## MgMn2F6 (R-3)
PBEsol+SOC results
net magnetic moment: 1.11 μB/atom

## Ni2Zn2Ge, (10-10) film, about 14 Å thick (on the ordered crystal's own axes), with Co for the outermost Ni
HSE06 hybrid DFT results
net magnetic moment: 0.19 μB/atom

## intermetallic Sc3RhCo2 (101) (P4/mmm, tetragonal), film 8.9 angstroms in thickness
DFT (PBEsol) results
net magnetic moment: 0.12 μB/atom

## intermetallic MgCo3Al2, (110)-oriented film, about 8 Å thick, with thallium in place of the outermost aluminum
DFT-LDA results
net magnetic moment: 0.27 μB/atom

## barium vanadium fluoride (BaV2F6) (P-31m, trigonal), (11-20) face, film 11.0 angstroms in thickness
HISS results
remark: not the ground state
net magnetic moment: 0.67 μB/atom

## intermetallic TiWCo4Ni2 (Pmm2, orthorhombic)
DFT (PBEsol) results
net magnetic moment: 0.16 μB/atom

## intermetallic ScTi2Fe3 (110) (P4/mmm, tetragonal), film 12.5 angstroms in thickness
optPBE-vdW results
net magnetic moment: 0.29 μB/atom

## Cs2UI5Br (I4mm)
rMS-RPBEl results
net magnetic moment: 0.22 μB/atom

## intermetallic MnIr3 (Pm-3m, cubic)
r2SCAN+rVV10 results
net magnetic moment: 0.59 μB/atom

## intermetallic Ti5Co4Al (110) (P4/mmm, tetragonal), film 6.1 angstroms in thickness
r2SCAN meta-GGA results
remark: doubtful
net magnetic moment: 0.09 μB/atom

## intermetallic Sc5CoGa4 (110) (P4/mmm, tetragonal), film 4.5 angstroms in thickness
HSE06 hybrid DFT results
net magnetic moment: 0.04 μB/atom

## intermetallic Fe5Sn3 (Cmmm, orthorhombic)
r2SCAN meta-GGA results
net magnetic moment: 1.43 μB/atom